* La2Ni2GeSi in P4mm, Zn substituting for Si, 1 in 4: HSE06 substitution energy 1.09 eV
* Cu1 Ga1 Se4 Zn2 in R3m, rhombohedral, neutral Se vacancy (V_Se) (next to 1 Ga and 3 Zn), 32-atom supercell, referenced to the pure elements: PBEsol formation energy 2.34 eV
* MoSi2-type OsAl₂, (100) facet, 9.5-Å-thick slab: PBEsol surface energy 2.98 J/m2
* Hf1 S1 Te5 Zr2 in Cm, monoclinic, two-dimensional (2D) nanosheet, 1-layer slab: LDA work function 5.16 eV
* O4 V1 Zn2 in C2/m, monoclinic, (100) facet, 5.1-Å-thick slab: r2SCAN ionization energy 4.92 eV
* Mg2 Rh3 Si1 in Cmmm, orthorhombic, (010) facet, 19.0-Å-thick slab: PBEsol work function 4.51 eV
* Al2 Hf3 Nb1 in P3̄m1, trigonal, (101̄0) facet, 8.3-Å-thick slab: HSE06 (remark: doubtful: it includes the strain energy of another functional's geometry) surface energy 2.23 J/m2
* Pd8 Pt1 Sn2 in Immm, orthorhombic: HISS density of states within about 0.4 eV of the Fermi level 0.332 states/eV per atom
* Ba1 F1 La1 S2 in P4/nmm, tetragonal: PBEsol (remark: without LO-TO splitting) highest zone-center phonon frequency 365 cm-1
* In5 Sr1 in Cmmm, orthorhombic: MACE-MPA-0 (machine-learned potential) lowest optical phonon at the zone centre (negative if imaginary) 31.71 cm⁻¹
* Ag1 Au1 Ga2 Se4 in I4̄, tetragonal: optB88-vdW formation energy -0.36 eV/atom
* MgRh2In in P4/mmm, neutral In vacancy, 32-atom cell: TM density of states within about 0.4 eV of the Fermi level 0.530 states/eV per atom
* Al4 Cu2 Ni1 Rh1 in C2, monoclinic, Pt substitutional on Ni (Pt_Ni), 1 out of 4: r2SCAN substitution energy -0.69 eV
* Ta2NbRu3GeSi2 in Amm2: N12 formation energy -0.69 eV/atom
* WFeIr2 in I4/mmm, (100) surface, 5.7 Å film: PBEsol mean distance to the nearest neighbour 2.610 Å, distance between the film's outermost nuclei 3.756 Å, shortest distance between two atoms 2.584 Å
* Ge6TeSe5 in Cm, (010) surface, 17.8 Å film: rev-vdW-DF2 (remark: doubtful: it includes the strain energy of another functional's geometry) surface energy 0.50 J/m2
* Ag1 Cu4 Pd2 in Cm, monoclinic: SOGGA volume 12.9 Å³/atom
* Al4 Ni3 Ru1 in P4/mmm, tetragonal, Pt substitutional on Ni (Pt_Ni) (next to 8 Al and 6 Ni), 1 out of 12: r2SCAN substitution energy -0.73 eV
* BaAuGe in P-6m2, (11-20) surface, 6.7 Å film: LDA calculated band gap 0.00 eV
* Co1 Cu2 Sc3 in Cmmm, orthorhombic, (010) facet, 20.2-Å-thick slab: r2SCAN (remark: doubtful: it includes the strain energy of another functional's geometry) surface energy 1.34 J/m2
* Cs2 Pd1 Se1 Te1 in Cm, monoclinic, Bi substitutional on Te (Bi_Te), 1 out of 7: vdW-DF2 (remark: doubtful: it includes the strain energy of another functional's geometry) substitution energy 1.46 eV
* Al3 As3 Ga1 P1 in P3m1, trigonal: LDA calculated widest gap near the Fermi level 1.180 eV, calculated gap between filled and empty levels 1.180 eV
* Cu1 Sb2 Tb1 in P4/nmm, tetragonal, (100) facet, 8.6-Å-thick slab: PBEsol mean distance to the nearest neighbour 2.749 Å, distance between the film's outermost nuclei 6.850 Å, shortest distance between two atoms 2.516 Å
* Ir5 Pt1 in Cmmm, orthorhombic, (010) facet, 17.3-Å-thick slab: PBEsol surface energy 3.53 J/m2
* Al4 Hf1 Ti2 in I4/mmm, tetragonal, (101) facet, 4.1-Å-thick slab: HISS density of states within about 0.2 eV of the Fermi level 0.611 states/eV per atom
* Pt1 Ru1 in P6̄m2, hexagonal, (112̄0) facet, 5.5-Å-thick slab: rMS-RPBEl work function 4.74 eV
* B4 Mg11 Mn1 N12 in Cm, monoclinic, closely spaced dopants: PBEsol net spin moment of the cell 8 μB, largest spin moment on one atom 3.490 μB
* Cr1 In2 O6 Sc1 in R3, rhombohedral: B3PW91 largest spin moment on one atom 2.865 μB
* Nb6MoRu in I4/mmm, (100) surface, 11.3 Å film: HSE06 density of states within about 0.2 eV of the Fermi level 0.706 states/eV per atom
* Cs2Ge3Te5 in C2/m: r2SCAN lattice constant a 17.77 Å, lattice constant b 4.368 Å, lattice constant c 11.36 Å, density 4.781 g/cm³, mean distance to the nearest neighbour 2.947 Å, β of the conventional cell 117.9 °
* Co2 Fe1 Sb2 Sc1 in Pmn2₁, orthorhombic, (010) facet, 8.2-Å-thick slab: r2SCAN (remark: doubtful) surface energy 1.43 J/m2
* P2 Pt2 Sr1 Y1 in P3̄m1, trigonal: PBEsol volume 20.0 Å³/atom